DFT results

monoclinic calcium dioxide in C2/c by AM05 -> energy relative to the Immm phase -17.60 meV/atom
orthorhombic Ti$_{3}$Ru in Cmcm by sX-LDA (remark: doubtful: it includes the strain energy of another functional's geometry) -> energy relative to the Immm phase 55.87 meV/atom
alpha-elemental nitrogen in Pa-3 by rev-vdW-DF2 -> energy relative to the Immm phase -2.63 meV/atom
hexagonal gallium(II) oxide in P6$_{3}$mc by HSE06 hybrid DFT (remark: doubtful: it includes the strain energy of another functional's geometry) -> energy relative to the Immm phase 672.7 meV/atom